KLiTe (P4/nmm), +1% uniaxial strain along [001] / PET-OMat-S (machine-learned potential) / mean phonon thermal conductivity κph at a temperature of 300 K 1.805 W/m-K / lattice thermal conductivity perpendicular to the c axis at room temperature 2.128 W/m-K / c-axis κ_lat at room temperature 1.160 W/m-K / isotopically pure lattice thermal conductivity κ_pure at room temperature, averaged over x, y and z 1.855 W/m-K
InAlSb₂ (P4̄m2) / PET-OMAD-S (machine-learned potential) / mean phonon thermal conductivity κph at a temperature of 300 K 13.08 W/m-K / lattice thermal conductivity perpendicular to the c axis at room temperature 13.95 W/m-K / c-axis κ_lat at room temperature 11.34 W/m-K / isotopically pure lattice thermal conductivity κ_pure at room temperature, averaged over x, y and z 13.15 W/m-K
2H-copper indium oxide / PET-OMat-S (machine-learned potential) / mean phonon thermal conductivity κph at a temperature of 300 K 17.26 W/m-K / lattice thermal conductivity perpendicular to the c axis at room temperature 13.41 W/m-K / c-axis κ_lat at room temperature 24.96 W/m-K / isotopically pure lattice thermal conductivity κ_pure at room temperature, averaged over x, y and z 17.56 W/m-K
zinc-blende boron phosphide (F4̄3m), +2.4% biaxial strain in the (001) plane / PET-OMat-S (machine-learned potential) / mean phonon thermal conductivity κph at a temperature of 300 K 328.7 W/m-K / lattice thermal conductivity perpendicular to the c axis at room temperature 329.4 W/m-K / c-axis κ_lat at room temperature 327.2 W/m-K / isotopically pure lattice thermal conductivity κ_pure at room temperature, averaged over x, y and z 363.1 W/m-K; vs measured: unstrained BP (cubic, F-43m): thermal conductivity = 500 W/(m K) (298 K); unstrained BP (zincblende, F-43m): thermal conductivity = 4.6 W/(cm K)